Simulation summary

At the r2SCAN+rVV10 level, the (100) surface of LaPdNiSb2 (P4/nmm) (4.6 Å film) shows a surface energy of 0.97 J/m2.